With SOGGA, we obtain for Mn substituting for Ti in beta-Ti3Au in Pm-3n (1 in 24) an average DOS within approximately ±0.4 eV of the Fermi level of 1.062 states/eV per atom, a spin polarization P close to the Fermi level of 1.24 %, a M_tot per cell of 0.822 μ_B and a max. atomic spin moment m_s of 2.357 μ_B.
Calculations on a (100)-oriented surface of lanthanum copper phosphide LaCu₂P₂ in No. 139 (t_film = 7.7 Å) with PBEsol yield an average DOS within approximately ±0.2 eV of the Fermi level of 0.313 states/eV per atom.
With r²SCAN+D3(BJ), we obtain for Ge₉C in No. 44 an average DOS within approximately ±0.2 eV of the Fermi level of 0.041 states/eV per atom.
With PBEsol, we obtain for Cu₇Al intermetallic in No. 166 an average DOS within approximately ±0.2 eV of the Fermi level of 0.310 states/eV per atom.
Calculations on Crᵢ× in chromium tantalum carbide Cr₂Ta₂C₃ in No. 2 (35-atom host supercell) with LDA yield an average DOS within approximately ±0.4 eV of the Fermi level of 0.532 states/eV per atom.
With LDA+SOC, we obtain for SbSe2 in C2/m a theoretical bandgap of 0.52 eV.
With r²SCAN, we obtain for Sc₅Ir₄Ga intermetallic in No. 123 a mean atomic volume of 17.0 Å^3/atom.
Calculations on B2Al8P2Sb7As in Pm with HSE06 yield a theoretical bandgap of 0.44 eV.
Calculations on the strontium platinum germanide SrPtGe in No. 198 with PBEsol yield an E_f of -0.89 eV atom⁻¹.
Calculations on a (11-20)-oriented surface of potassium zinc phosphide KZnP in No. 194 (t_film = 6.1 Å) with HSE06 yield an ionization potential (IP) of 4.33 eV.
Calculations on Zn_Se (site 2 of 2) in γ-InSe in No. 160 (1 out of 14) with DD-PBE0 yield a M_tot per cell of 0.000 μ_B and a max. atomic spin moment m_s of 0.000 μ_B.
With MACE-MPA-0+D3(BJ) (machine-learned potential), we obtain for Sr4PBr5 in C2/m a mean atomic volume of 34.3 Å^3/atom.
Calculations on a (10-10)-oriented surface of indium gallium nitride In₂GaN₃ in No. 164 (t_film = 11.1 Å) with r²SCAN yield an E_vac − E_F of 5.18 eV.
Calculations on V_O× (site 1 of 3) in LaTeO₄F in No. 12 (28-atom host supercell) with HSE06 yield a mean outward relaxation of the nearest neighbours around the defect of -0.014 Å and a max. displacement of host atoms of 0.395 Å.
Calculations on the (100) surface of NaPdTl2F6 in I4/mmm (8.9 Å film) with PBEsol yield an average DOS within approximately ±0.2 eV of the Fermi level of 0.507 states/eV per atom.
With r²SCAN, we obtain for the (100) surface of GaMoO4F in P4/nmm (16.9 Å film) a theoretical minimum vertical band gap of 3.452 eV.
Calculations on the (10-10) surface of Nb2Cu3Al in P63/mmc (8.5 Å film) with PBEsol yield an average DOS within approximately ±0.2 eV of the Fermi level of 0.949 states/eV per atom and a max. atomic spin moment m_s of 0.000 μ_B.
With DD-r²SCANH, we obtain for the cadmium tantalum niobium oxide Cd₂TaNbO₇ in No. 8 a median optical transition energy E_med of 10.51 eV.
Calculations on a (010)-oriented surface of niobium iron phosphide NbFeP in No. 62 (t_film = 5.3 Å) with PBEsol yield a theoretical bandgap of 0.00 eV.
With MS-B86bl, we obtain for V_Mg× (next to 4 Ag and 4 Mg) in Mg₂LaAg intermetallic in No. 216 (64-atom host supercell) an average DOS within approximately ±0.4 eV of the Fermi level of 0.628 states/eV per atom.
Calculations on Ge_Sn in Ca₃ZnAl₃Sn₂ intermetallic in No. 157 (1 out of 12) with LDA yield an average DOS within approximately ±0.4 eV of the Fermi level of 0.352 states/eV per atom.
With r²SCAN, we obtain for the strontium calcium bismuth oxide Sr₂Ca₃Bi₂O₂ in No. 115 a mean atomic volume of 26.3 Å^3/atom.
Calculations on Cl substituting for Te (site 4 of 4) in HfSnS2Te2 in P3m1 (1 in 12) with SCAN+rVV10 yield an average DOS within approximately ±0.4 eV of the Fermi level of 0.301 states/eV per atom.
Calculations on In_Al in L12 Ni₃Al (x_In = 25%) with v2-sregTM yield an average DOS within approximately ±0.4 eV of the Fermi level of 0.738 states/eV per atom, a spin polarization P close to the Fermi level of -40.15 %, a M_tot per cell of 3.323 μ_B and a max. atomic spin moment m_s of 0.302 μ_B.
Calculations on V_Se× in cubic RuSe₂ (24-atom host supercell) with r²SCAN yield a mean outward relaxation of the nearest neighbours around the defect of -0.009 Å and a max. displacement of host atoms of 0.331 Å.
Calculations on the CsRbO₂Cl(010) surface in No. 8 (t_film = 7.3 Å) with r²SCAN yield a mean nearest-neighbour (NN) spacing of 2.318 Å, a distance between the top and bottom atomic planes of the slab of 5.187 Å and a separation of the closest pair of atoms of 1.319 Å.
Calculations on the ZrPo(10-10) surface in No. 194 (t_film = 9.8 Å) with r²SCAN yield a γ_surf of 0.55 J m-2.
Calculations on a (010)-oriented surface of Pt₄Pd₃ intermetallic in No. 71 (t_film = 3.9 Å) with r²SCAN+SOC yield an E_vac − E_F of 5.41 eV.
With optB86b-vdW, we obtain for Hᵢ× in Mg₉InSn₂ intermetallic in No. 123 (24-atom host supercell) (remark: doubtful) an average DOS within approximately ±0.4 eV of the Fermi level of 0.349 states/eV per atom.
With HSE06, we obtain for Pd₂Ni intermetallic in No. 139 a theoretical bandgap of 0.00 eV.
Calculations on Co6Ga4SnGe3 in C2 with HSE06 yield an average DOS within approximately ±0.4 eV of the Fermi level of 0.334 states/eV per atom.
Calculations on Ta_Pt in L12-ordered CrPt₃ (1 out of 24) with PBEsol yield a cell parameter a of 3.870 Å, an average bond length at the dopant site (12 nearest neighbors) of 2.727 Å and a per-atom volume change ΔV/V_0 of 0.621 %.